1. K₃TaSe₂Po₂ (Fmm2): HSE06 calculated largest eigenvalue gap in the neighborhood of the Fermi level 1.995 eV, calculated HOMO-LUMO energy gap ΔE_HL 1.995 eV
2. ZnPo (zinc polonide) (F4̄3m), neutral interstitial F atom, in the zinc-rich limit, using a cell of 32 atoms: r2SCAN+rVV10 defect formation energy -2.30 eV